With r2SCAN, we obtain for vacancy-mediated migration of Mn in Pd2Si [P-62m] (substituting for Pd, as a complex with a vacant Pd site) a Bader charge of Mn (at the transition state) of 0.91 e, a magnetic moment of Mn (at the transition state) of 3.95 μB, a relaxation volume (at the transition state) of 5.0 Å³, a shortest Mn-Si distance (at the transition state) of 2.67 Å and a shortest Mn-Pd distance (at the transition state) of 2.76 Å.

With r²SCAN with semicore states, we obtain for an O atom (bonded to 3 In and 1 Ga at 1.83 to 2.65 Å) in amorphous In-Ga-Zn-O (In:Ga:Zn = 5:1:6) (quenched, defect-free, sample ID 5) (remark: such values missed their lab check; a learned potential made the glass) a quadrupole coupling C_Q of ¹⁷O of 3.50 MHz.

Calculations on Ir single adatom on one-layer MoS2, 1.5% biaxial stretch with HSE06//r²SCAN+rVV10 (remark: the same calculation in r2SCAN+rVV10 missed its lab check on barriers) yield a hopping diffusion barrier in the easiest direction of 0.986 eV.

Calculations on a substitutional Pt impurity at the Ga site (Pt_Ga) in wurtzite GaN (charge -1, spin 1, about C3v symmetry, nucleus: Pt with 4 N at 2.09 to 2.18 Å, part of the defect and with the most spin) with PBEsol on HSE06 geometries yield a net spin on the atom (in its Voronoi cell) of 1.018 electrons.

With rev-vdW-DF2, we obtain for the band of the Si-O stretch of O bonded to Hf and Si (mixed with the C-C stretch of CH3 bonded to C; the higher in wavenumber of 2 such; one mode per cell) at the reacting site before the step (O)2Hf(NEtMe)2* + H2O → (O)2Hf(NEtMe)(OH)* + HNEtMe (earlier: Hf(NEtMe)4 binds at O-H and loses NEtMe as HNEtMe, then the grafted group loses NEtMe as HNEtMe to another O-H) on amorphous SiO2 with a surface OH density of 4.1 nm⁻² (cell area 1.5 nm²) (remark: such values missed their lab check in r2SCAN+rVV10; one small patch, and a learned potential made the glass) a harmonic wavenumber of 1038 cm-1.

With rev-vdW-DF2, we obtain for the reaction Ni(CO)3* → Ni(CO)2* + CO* on Al-terminated NiAl(100) (remark: this method missed its lab check) an activation barrier from the adsorbed reactant of 0.01 eV.

Calculations on MoSi2 (C11b), (114)[1-10] symmetric tilt GB, Ru on Si site (areal solute density 1/0.81 nm⁻²) with PBEsol (remark: not checked against measurements; the fracture surfaces are metastable) yield a Rice-Wang change in the work of separation per solute atom (negative if embrittling) (solute at its most stable site on either fracture surface) of 1.29 eV.

With PBEsol on r²SCAN+rVV10 geometries, we obtain for free-standing wz-GaN(0001) (bulk space group P6_3mc, thickness of 7 cation layers) (2×2 supercell, 3 × (OH⁻ on the +P face, H⁺ on the −P face), 1 Al_Ga per 35 Å² cell in the middle layers) (remark: not checked against measurements; sensitive to the arrangement of H; its sign can depend on which middle layer the dopants took) a change on doping in the vacuum-level step (polarization's positive face minus polarization's negative face) of 0.05 eV.

Calculations on Al(hfac)I adsorbed on Al/Cu-terminated θ-CuAl2(101) (hfac: hexafluoroacetylacetonate) with rev-vdW-DF2 (remark: this method missed its lab check) yield a formation energy (against Al(s), HI(g), H2O(g), CH4(g), HF(g) and H2(g)) of 5.24 eV.

With TASK, we obtain for near-interfacial V_O in an amorphous Al2O3/InGaZnO4 bilayer, both layers amorphous (0.4 Å deep in a-Al2O3, measured from interface 2) (remark: one site in one model; a metastable level in HSE06; includes a wider rearrangement of the stack; the same calculation in HSE06 missed its lab check) a transition level above valence band of amorphous InGaZnO4 (+1/0) of 1.47 eV.

Calculations on a surface O atom (bonded to 2 Hf, and to Ti of the adsorbate; level with the adsorbate-free surface's top heavy atom) beside reacted TiI4 (split into I3Ti (on Hf and O) and I (on Hf)) on pristine monoclinic HfO2(-111) (at a coverage of 0.76/nm²) with PBEsol ΔSCF on r²SCAN+rVV10 geometries (remark: its lab check passed, but had no case like this; other products may be lower) yield a core-level O 1s binding energy (from the vacuum level of the adsorbate-free surface, calibrated to one measured line) of 535.82 eV and a core-level O 1s binding-energy shift (relative to the substrate's own line) of 0.17 eV.

Calculations on MgZnO2 (Pmc21) with Ce on 12.5% of the Mg sites (2.6×10²¹ cm⁻³) (ordered alloy, periodic array of neutral dopants, at the undoped r2SCAN lattice, no spin-orbit coupling) with LAK on r²SCAN geometries (remark: not checked against measurements) yield a shift of the valence band edge on doping (aligned at the host's cores) of -0.105 eV, a spectral weight kept by the valence band edge of 87 %, a share of the valence band edge on Ce of 0.4 %, a spin splitting of the valence band edge (minority minus majority) of 0.002 eV, a shift of the conduction band edge on doping (aligned at the host's cores) of 0.023 eV and a spectral weight kept by the conduction band edge of 88 %.

With r2SCAN, we obtain for an O atom (bonded to 2 In and 1 Ga; to 3 In and 1 Ga without the defect; 3.31 Å from the defect) at interstitial H (charge +1; as a hydroxyl; nearest metals Ga at 2.5 Å, In at 2.6 Å, In at 2.9 Å, Ga at 3.1 Å and Ga at 3.2 Å) in amorphous In-Ga mixed oxide with a molar In-to-Ga ratio of 1:1 (remark: not checked against measurements; a learned potential made the glass; without the cell's charged background, about 0.2 eV higher per unit of positive charge; with the core hole its sign may differ) an initial-state O 1s binding-energy shift (relative to its element's mean in the defect-free film) of 0.37 eV and an initial-state O 1s binding-energy shift (relative to the same atom without the defect) of 0.11 eV.

With LAK on r²SCAN geometries, we obtain for a Zn atom (bonded to 3 O; to 4 O without the defect; 1.78 Å from the defect) at an O vacancy (charge 0; the missing O was bonded to 1 In and 3 Zn; nearest metals Zn at 1.6 Å, Zn at 1.8 Å, Zn at 1.8 Å, In at 2.6 Å and Zn at 3.1 Å) in amorphous In-Zn mixed oxide with a molar In-to-Zn ratio of 1:3 (remark: such values missed their lab check; a learned potential made the glass) a quadrupole coupling C_Q of ⁶⁷Zn of 21.3 MHz.

Calculations on the band of the torsion of CH3 bonded to three Mo (mixed with the rock of CH3 bonded to three Mo; one mode per cell) at the reacting site before the step Me* + H* → CH4 (earlier: CH4 dissociates at a bond to H) on bare molybdenum (110) substrate (cell area 1.1 nm²) with PBEsol (remark: not checked against measurements) yield an infrared intensity (per cell, field normal to the surface) of 0.0 km/mol.

With ωB97M-V/SMD//B3LYP-D4, we obtain for TS2 for Si–N bond cleavage in SiF3–N(SiH3)2 (silicon nitride cluster model) by HF2⁻ in water (2 further explicit waters, etchant at 1 mol/L, associative path; at this point: Si-F forms and H transfer) a Si-N Wiberg bond order (bond to the leaving group) of 0.64, an intrinsic atomic orbital charge on the central Si of 1.96 e, an intrinsic atomic orbital charge on the leaving N of -1.34 e and a Si-F Wiberg bond order (forming bond) of 0.22.